Within B2GP-PLYP-D3(BJ)//ωB97X-D3(BJ), dissociative electron attachment to gas-phase TaH2F2 yielding H⁻ and TaHF2 (remark: not checked against measurements; a ground state's spin is unsure) is found to have a 0 K thermochemical threshold energy of 2.48 eV.

Within CCSD(T)//ωB97X-D3(BJ), the electron-induced fragmentation of gas-phase TaCl into Cl⁺, a neutral tantalum atom and 2 outgoing electrons (remark: not checked against measurements; a ground state's spin is unsure; an atom's spin-orbit lowering may be too small) is found to have a 0 K thermochemical threshold energy of 17.19 eV.

Within ωB97M-V//ωB97X-D3(BJ), the gas-phase dissociative ionization e⁻ + ZnMe(nBu) → ZnMe⁺ + nBu + 2 e⁻ (remark: not checked against measurements) is found to have a 0 K thermochemical threshold energy of 10.19 eV.

Within B2GP-PLYP-D3(BJ)//ωB97X-D3(BJ), the gas-phase ion-pair formation e⁻ + TiCpBr → TiBr⁺ + Cp⁻ + e⁻ (remark: not checked against measurements) is found to have a 0 K thermochemical threshold energy of 9.83 eV.

Within CCSD(T)//ωB97X-D3(BJ), the gas-phase dissociative electron attachment e⁻ + AlMe2(SiMe3) → AlMe(SiMe3) + CH3⁻ (remark: not checked against measurements) is found to have a 0 K thermochemical threshold energy of 3.37 eV.

Within r2SCAN-D4//ωB97X-D3(BJ), the gas-phase dissociative ionization e⁻ + Al(iBu)Cl2 → Al(iBu)Cl + Cl⁺ + 2 e⁻ (remark: not checked against measurements) is found to have a 0 K thermochemical threshold energy of 18.04 eV.

Pt⁻ formation from gaseous Pt(O2CH) by electron attachment with loss of neutral O2CH was studied in B2GP-PLYP-D3(BJ)//ωB97X-D3(BJ) (remark: not checked against measurements), where its 0 K thermochemical threshold energy equals 1.17 eV.

the gas-phase dissociative ionization e⁻ + RuHCl3 → RuCl3 + H⁺ + 2 e⁻ was studied in CCSD(T)//ωB97X-D3(BJ) (remark: not checked against measurements; some of this molecule's thresholds have a large triples correction; a ground state's spin is unsure), where its 0 K thermochemical threshold energy equals 15.99 eV.

Within ωB97M-V//ωB97X-D3(BJ), the gas-phase dissociative ionization e⁻ + Si(allyl)(OMe)3 → Si(allyl)(OMe)2 + OCH3⁺ (rearranged) + 2 e⁻ (remark: not checked against measurements) is found to have a 0 K thermochemical threshold energy of 12.19 eV.

Within PBE0-D3(BJ)//ωB97X-D3(BJ), the gas-phase dissociative electron attachment e⁻ + SiHEt → SiH + C2H5⁻ (remark: not checked against measurements) is found to have a 0 K thermochemical threshold energy of 3.27 eV.

Within r2SCAN-D4//ωB97X-D3(BJ), the gas-phase dissociative electron attachment e⁻ + Mo(CO)2(PMe3) → Mo(CO)(PMe3)⁻ + CO (remark: not checked against measurements; a ground state's spin is unsure) is found to have a 0 K thermochemical threshold energy of 2.21 eV.

dissociative ionization of gas-phase ZnHF by electron impact to give ZnF⁺ + H + 2e⁻ was studied in ωB97M-V//ωB97X-D3(BJ) (remark: not checked against measurements), where its 0 K thermochemical threshold energy equals 12.87 eV.

Within B2GP-PLYP-D3(BJ)//ωB97X-D3(BJ), the gas-phase dissociative ionization e⁻ + PtF2 → PtF + F⁺ + 2 e⁻ (remark: not checked against measurements) is found to have a 0 K thermochemical threshold energy of 21.82 eV.

dissociative ionization of gas-phase GaHBr by electron impact to give GaH⁺ + Br + 2e⁻ was studied in PBE0-D3(BJ)//ωB97X-D3(BJ) (remark: not checked against measurements), where its 0 K thermochemical threshold energy equals 10.84 eV.

Within r2SCAN-D4//ωB97X-D3(BJ), the gas-phase dissociative ionization e⁻ + AlMe(SH) → AlMe + SH⁺ + 2 e⁻ (remark: not checked against measurements) is found to have a 0 K thermochemical threshold energy of 13.22 eV.

the gas-phase dissociative ionization e⁻ + Nb(NtBu)Cl2 → NbCl2⁺ + NtBu + 2 e⁻ was studied in r2SCAN-D4//ωB97X-D3(BJ) (remark: not checked against measurements), where its 0 K thermochemical threshold energy equals 13.29 eV.